## Th2N2Se in P-3m1, (11-20) surface plane, d_slab = 6.0 Å
DFT-PBEsol results
electron affinity χ: 2.54 eV

## ZrHgS2 in R-3m, (11-20) surface plane, d_slab = 5.4 Å
BLYP results
electron affinity χ: 3.98 eV

## TiSiC2 in P-4m2, (100) surface, 7.9 Å film
DFT-r2SCAN results
electron affinity χ: 3.76 eV

## MgZn3O4 in Cmcm, (110) surface plane, d_slab = 11.0 Å
DFT-r2SCAN results
electron affinity χ: 3.55 eV

## RbAgO2 in Cmcm, (100) surface plane, d_slab = 9.3 Å
DFT-r2SCAN results
electron affinity χ: 2.91 eV

## SnGeSe2 in P21/m, isolated sheet, 2-layer
rVV10 results
electron affinity χ: 3.73 eV

## Cs2TlRuF6 in Fm-3m, (110) surface plane, d_slab = 9.8 Å
DFT-HSE06 results
electron affinity χ: 3.10 eV

## copper sulphate in P-42c, (101) surface plane, d_slab = 7.9 Å
HSEsol results
remark: doubtful: this k-mesh is coarse for a metal
electron affinity χ: 5.92 eV

## ScGaN2 in R-3m, (10-10) surface plane, d_slab = 3.6 Å
DFT-PBEsol results
electron affinity χ: 3.49 eV

## GaAlNAs in P2221, (110) surface plane, d_slab = 7.1 Å
DFT-PBEsol results
electron affinity χ: 4.26 eV

## diyttrium triselenide in R-3c, (10-11) surface plane, d_slab = 8.8 Å
DFT-PBEsol results
electron affinity χ: 4.51 eV

## Cd3ZnS4 in R3m, (11-20) surface, 4.0 Å film
DFT-HSE06 results
electron affinity χ: 3.43 eV

## Al3As2Sb in P63mc, (10-10) surface plane, d_slab = 7.1 Å
DFT-HSE06 results
electron affinity χ: 3.67 eV

## CdHg4Se3Te2 in Imm2, (100) surface, 8.9 Å film
HSEsol results
electron affinity χ: 4.47 eV

## ScTlGeCl6, film, in (11-20) orientation,, roughly 10 angstroms thick, using the ordered phase's crystallographic axes, outermost chlorine atoms replaced by bromine
DFT-r2SCAN results
electron affinity χ: 3.61 eV

## K2TiBr4I2 in C2/m, (001) surface, 6.2 Å film
DFT-HSE06 results
electron affinity χ: 4.29 eV

## ZrSHBr in R3m, sheet, 1 layer
r2SCAN+D3(BJ) results
remark: doubtful
electron affinity χ: 4.57 eV

## CsVCl6 in C2/m, (010) surface plane, d_slab = 10.3 Å
DFT-r2SCAN results
electron affinity χ: 6.40 eV

## Ba2Si3O8 in P21/c, (001) surface, 13.9 Å film
DFT-PBEsol results
electron affinity χ: 2.12 eV

## Rb5Cl4I in C2/m, (100) surface plane, d_slab = 13.6 Å
DFT-r2SCAN results
electron affinity χ: 0.69 eV

## BaCaSn, film, in (001) orientation,, ca. 10 Å thick, outermost barium exchanged for strontium
MVS results
electron affinity χ: 1.88 eV

## MgCdSSe in Pm, (010) surface plane, d_slab = 18.7 Å
DFT-PBEsol results
electron affinity χ: 4.21 eV

## SrPdTe in P-6m2, (11-20) surface plane, d_slab = 6.9 Å
r2SCAN+SOC results
electron affinity χ: 3.28 eV

## Sr2YSbO6 in R-3, (11-20) surface plane, d_slab = 11.7 Å
r2SCAN+D3(BJ)-ATM results
electron affinity χ: 2.93 eV